{"compound": "monoclinic BaLiAgGa", "space_group": "#10", "system": "periodic 1/1 multilayer", "method": "r²SCAN", "ΔE_f [eV per atom]": -0.28}
{"compound": "scheelite-type BaMoO4", "space_group": "I41/a", "method": "PBEsol", "ΔE_f [eV per atom]": -2.59, "observed": "formation enthalpy -1548 kJ/mol"}
{"compound": "tetragonal BaAg2SbAs", "space_group": "#107", "system": "periodic 1/1 multilayer", "method": "r²SCAN", "ΔE_f [eV per atom]": -0.56}
{"compound": "triclinic La2C2N4BrCl", "space_group": "#2", "system": "periodic 2/2 multilayer", "method": "PBEsol", "ΔE_f [eV per atom]": -1.29}
{"compound": "orthorhombic CaLaCu2Si4", "space_group": "#38", "method": "PBEsol", "ΔE_f [eV per atom]": -0.56}
{"compound": "orthorhombic RuRhCo", "space_group": "#25", "method": "PET-OMat-S (machine-learned potential)", "ΔE_f [eV per atom]": 0.11}
{"compound": "monoclinic Mo3WTe2S2Se4", "space_group": "#6", "system": "periodic 2/2 multilayer", "method": "r2SCAN+rVV10", "remark": "doubtful: it includes the strain energy of another functional's geometry", "ΔE_f [eV per atom]": -0.63}
{"compound": "rhombohedral BiInAsP", "space_group": "#160", "system": "periodic 4/4 multilayer", "method": "r²SCAN", "remark": "doubtful: it includes the strain energy of another functional's geometry", "ΔE_f [eV per atom]": 0.07}